Within DFT-r2SCAN, the (20-1) surface of Li6Pd5As (P2/m) is found to have a WF of 4.08 eV.
Within DFT-HSE06, Mg6Cr2S9 (P-31m) is found to have a calculated min. direct gap of 2.63 eV.
Within DFT-r2SCAN, CdMg (Pmma, No. 51) is found to have a total magnetic moment per atom of 0.00 Bohr magnetons per atom.
Within strained cells' stresses (r²SCAN+rVV10), Hg2W3MoSe6S2 (R-3m) is found to have a longitudinal modulus used as AMSET input of 83 GPa.